First-principles data

Crystal & Case & Functional & Remark & Result \\
\hline
gaseous FeO2 & name: iron dioxide & B2GP-PLYP-D3(BJ)//ωB97X-D3(BJ) & this method's mean absolute error is over its lab check's limit; a ground state's spin is unsure & adiabatic electron affinity 2.82 eV \\
gaseous SiCl2(iPr-amd) & name: dichloro(N,N'-diisopropylacetamidinato)silicon & ωB97M-V//ωB97X-D3(BJ) & not checked against measurements & AEA (anion rearranges) 2.19 eV \\
gaseous MgCp(iPr) & name: (cyclopentadienyl)(isopropyl)magnesium & PBE0-D3(BJ)//ωB97X-D3(BJ) & not checked against measurements; the ion is at best metastable & adiabatic electron affinity 0.05 eV; VDE of the anion 0.50 eV \\
gaseous Ge(Me-amd)2 & name: bis(N,N'-dimethylacetamidinato)germanium & PBE0-D3(BJ)//ωB97X-D3(BJ) & not checked against measurements; the ion is at best metastable & AEA (anion rearranges) -0.76 eV; vertical detachment energy of the rearranged anion 0.51 eV \\
gaseous Ni(CO)3(NCMe) & name: (acetonitrile)tricarbonylnickel & ωB97M-V//ωB97X-D3(BJ) & not checked against measurements; the double hybrid and the other functionals disagree; the ion may have a lower form & AEA (anion consists of loosely bound fragments) 0.80 eV \\
gaseous V(SiH3)3 & name: tris(silyl)vanadium & B2GP-PLYP-D3(BJ)//ωB97X-D3(BJ) & not checked against measurements; spin-contaminated & AEA (anion rearranges) 2.57 eV \\
gaseous AlMe2(PH3) & name: dimethyl(phosphine)aluminium & B2GP-PLYP-D3(BJ)//ωB97X-D3(BJ) & not checked against measurements & AEA (anion consists of loosely bound fragments) 0.51 eV; vertical electron detachment energy of the weakly bound anionic fragment complex 1.16 eV \\
gaseous Hf(NMe2)3(OSiH3) & name: tris(dimethylamido)(siloxo)hafnium & r2SCAN-D4//ωB97X-D3(BJ) & not checked against measurements; the ion is at best metastable & adiabatic electron affinity -0.45 eV; VDE of the anion 0.89 eV \\